Calculations on the etch step (*Si)GeH3 + H(g) → *Si• + GeH4(g) (H• breaking the last Ge-Si back bond, from the Ge side) on H/Si(111) at a coverage of one H on every top-layer Si atom (periodic slab with a lateral area of 1.15 nm²) with r2SCAN+rVV10 (remark: not checked against measurements) yield a reactant adsorption energy (negative if bound) of -0.06 eV, a ΔE (separated reactants → separated products) of -0.83 eV, a ΔE_rxn from isolated reactants to adsorbed products (before desorption) of -1.01 eV and a desorption energy E_des of the volatile product of 0.18 eV. With rev-vdW-DF2//r2SCAN+rVV10, we obtain for the etch step (*O)2Si(CH3)2 + HF(g) → (*O)SiF(CH3)2 + *OH (HF breaking the Si-O back bond) on amorphous SiO2 with 4.1 Si-CH3 per nm² (at the Si that starts bonded to O at 1.64, O at 1.65, C at 1.84 and C at 1.85 Å, whose 1.65 Å bond breaks, 1.45 nm² cell) (remark: not checked against measurements; one patch of a glass that a learned potential made; one site of one small amorphous model) a reactant adsorption energy (negative if bound) of -0.42 eV and a reaction energy ΔE at the best site identified (product minus isolated reactants) of -1.27 eV.